Simulation summary

According to r2SCAN+rVV10, the reaction Ge2H6(g) → GeH3* + GeH3* (dissociative adsorption) at the two atoms of one dimer (bare Si and bare Si) on Si₀.₇₅Ge₀.₂₅(001)-2×1 with co-adsorbed H on surrounding sites (2.41 nm² slab cell) (remark: a structure isn't fully relaxed; one random arrangement of the alloy) has a TS bond distance Ge-Si, shorter of the two bonds formed in the reaction of 2.61 Å, a TS bond distance Ge-Si, longer of the two bonds formed in the reaction of 3.30 Å, a transition-state interatomic distance of the Ge–Ge bond broken in the reaction of 2.64 Å and a lower bound on the imaginary vibrational wavenumber of the transition state of 186 cm-1.
According to r2SCAN+rVV10, the reaction GeH3SiH3(g) → GeH3* + SiH3* (dissociative adsorption) at the two atoms of one dimer (bare Si and bare Si) on otherwise saturated H/Si(001)-(2×1) surface (periodic cell with a 2.36 nm² cross section) has a TS bond length of the new Ge-Si bond of 2.66 Å, a d_TS(Si-Si) for the new bond of 2.95 Å, a saddle-point distance R(Ge···Si) of the bond broken in the reaction of 2.54 Å and a lower bound for the imaginary frequency ν‡ at the saddle point of 237 cm-1.